DFT results

r2SCAN+rVV10+SOC run on ZrTi3Ge4Si4 (C222, no. 21) (remark: doubtful: it includes the strain energy of another functional's geometry) finished: energy of mixing from TiGeSi and ZrGeSi in the F222 structure = 16.91 meV/atom